DFT results

## hydroxylated (0001) surface of α-Al2O3 with a bridging OH density of 15.3 nm⁻², Al atom (in CH3AlClO3; bonded to O and Cl, and to 3 O of the surface) of the adsorbed product of the step O-AlMeCl* + O3 → O-AlCl(OOOMe)* (earlier: AlMe2Cl monomer binds at O-H and loses Me as CH4), adsorbed at a surface density of 0.73 × 10¹⁴ per cm²
HSE06 ΔSCF on r2SCAN+rVV10 geometries results
remark: its lab check passed, but had no case like this; the product may have lower forms
core-level Al 2p3/2 binding-energy shift (relative to the substrate's own line): 0.99 eV